Calculated properties

With r2SCAN + dilute-defect thermodynamics, we obtain for tetragonal HfAl3 (space group I4/mmm) (D0_22 structure, 0.2 at.% excess Al) (remark: this method missed its lab check on diffusion in compounds; a lower path may exist) a total effective activation energy along c for diffusion by vacancy pairs (divacancies) at 300 °C, formation plus migration of 5.21 eV and a c-axis effective activation energy for diffusion mediated by Hf interstitials at 300 °C, E_f + E_m of 6.45 eV.